* rhombohedral BiI3 (space group R-3), sheet, 1 layer: LDA electron affinity 4.32 eV